Computed values

PBEsol predicts that AgRh2Ru (P4/mmm) has an E_f of 0.12 eV/atom.

r²SCAN+D3(BJ) predicts that MoW3S4O4 (Pm) (-1% uniaxial strain parallel to [100]) (remark: without LO-TO splitting) has a top zone-centre optical mode of 649 cm-1.

HSE06 predicts that IrYH6 (R-3m) has a theoretical band gap of 2.85 eV.

HISS gives NiNaCl3 (R-3) (remark: doubtful) a direction-averaged hole mass m_h (harmonic mean) of 1.969 mₑ.